Within DFT-PBEsol, Sb substituting for Sn in SnGe7 (space group P3m1) (1 in 4) is found to have an a-axis length of 4.101 Å, a cell length c of 13.43 Å, a ⟨d⟩ from the doped site to its 4 NNs of 2.644 Å and a ΔV/V (per-atom volumes) of 0.389 %.
Within DFT-PBE, CoCu (space group P-6m2) is found to have an a-axis length of 2.503 Å, a cell length c of 4.260 Å, a ρ of 8.797 g/cm³, a nearest-neighbor distance averaged over all atoms of 2.503 Å and a shortest interatomic distance of 2.503 Å.
A Bi_Te center (next to 3 W) in ordered W0.5Mo0.5SeTe (space group P3m1, no. 156) (1 out of 8) was studied in rev-vdW-DF2, where its a-axis length equals 3.415 Å, its cell length c equals 13.60 Å, its ⟨d⟩ from the doped site to its 3 NNs equals 2.884 Å and its ΔV/V (per-atom volumes) equals -0.064 %.
ordered Si2.5Ge0.5C2 (space group I-4m2, no. 119) was studied in DFT-r2SCAN, where its a-axis length equals 3.185 Å and its cell length c equals 23.52 Å.